First-principles data

crystal & symmetry & method & E_above_hull [meV/atom] & atomization energy per atom [eV/atom] & density ρ [g/cm³] & ΔHf (incl. SOC) [eV/atom] \\
\hline
TlNbO(P2O7) & P2_1/c, No. 14 & r²SCAN & 5 & 5.57 & 4.42 & -2.382 \\